DFT results

At the r²SCAN+rVV10 level, amorphous Si41Ca25B19Al15 oxide (remark: a learned potential made the glass; this method failed its lab check; its conductivities tend to be low) shows a thermal conductivity at 100 K from Allen-Feldman theory of 0.436 W m-1 K-1, a thermal conductivity at 150 K from Allen-Feldman theory of 0.586 W m-1 K-1, a thermal conductivity at 200 K from Allen-Feldman theory of 0.685 W m-1 K-1, a thermal conductivity at 250 K from Allen-Feldman theory of 0.755 W m-1 K-1, a thermal conductivity at 400 K from Allen-Feldman theory of 0.875 W m-1 K-1 and a thermal conductivity at 500 K from Allen-Feldman theory of 0.917 W m-1 K-1.
According to r²SCAN+rVV10, amorphous Ga2O3-Bi2O3-TeO2 (molar ratio 30.2:28.6:41.3) (remark: a learned potential made the glass) has an electronic contribution to the dielectric constant of 4.42 and an ε_static of 22.5.
According to r²SCAN+rVV10, amorphous PbO-TeO2 (molar ratio 10:90) (remark: a learned potential made the glass) has a harmonic heat capacity at 500 K of 0.396 J/(g K) and a harmonic heat capacity at 600 K of 0.407 J/(g K).
According to r²SCAN+rVV10, amorphous As30Ge20Se50 (remark: a learned potential made the glass) has a harmonic heat capacity at 500 K of 0.319 J/(g K) and a harmonic heat capacity at 600 K of 0.321 J/(g K).